Crystal	Space group	System	Functional	Remark	Result
WTiO4	No. 119	(100) slab, film 3.9 angstroms in thickness	WC	-	density of electronic states g(E) within roughly 0.2 eV on either side of the Fermi level 0.482 states/eV per atom
LaRu2P2	No. 139	-	PW91	-	density of electronic states g(E) within roughly 0.2 eV on either side of the Fermi level 0.545 states/eV per atom
Ir3Pt	Pmmn	(010) surface, 3.8 Å film	GGA-PBEsol	-	density of electronic states g(E) within roughly 0.2 eV on either side of the Fermi level 1.704 states/eV per atom
ZrNi	-	(001) film, about 8 Å thick	DFT-LDA	-	density of electronic states g(E) within roughly 0.2 eV on either side of the Fermi level 0.956 states/eV per atom
vulcanite (CuTe)	-	two-dimensional crystal, number of layers: 2	vdW-DF-cx	-	density of electronic states g(E) within roughly 0.2 eV on either side of the Fermi level 0.336 states/eV per atom
Au	-	thin (111)-oriented layer, about 9 Å thick, with iron in place of the outermost gold	GGA-PBE	doubtful	density of electronic states g(E) within roughly 0.2 eV on either side of the Fermi level 0.645 states/eV per atom
CaBe2Ge2	No. 129	(100) slab, film 6.0 angstroms in thickness	GGA-PBE	-	density of electronic states g(E) within roughly 0.2 eV on either side of the Fermi level 0.397 states/eV per atom
AuAgIn	No. 160	-	r²SCAN	-	density of electronic states g(E) within roughly 0.2 eV on either side of the Fermi level 0.301 states/eV per atom; ⟨v_F⟩ 10.39 10⁵ m/s
ZrPtSi2	No. 31	(100) slab, film 4.1 angstroms in thickness	GGA-PBEsol	-	density of electronic states g(E) within roughly 0.2 eV on either side of the Fermi level 0.477 states/eV per atom
C14 Laves phase BaMg2	-	(10-10) slab, film 5.7 angstroms in thickness	r²SCAN	-	density of electronic states g(E) within roughly 0.2 eV on either side of the Fermi level 0.953 states/eV per atom
CoNiSi4	R-3m	-	GGA-PBE	-	density of electronic states g(E) within roughly 0.2 eV on either side of the Fermi level 0.188 states/eV per atom
Ba2IrO4	No. 139	(001) slab, film 19.6 angstroms in thickness	r²SCAN	-	density of electronic states g(E) within roughly 0.2 eV on either side of the Fermi level 0.468 states/eV per atom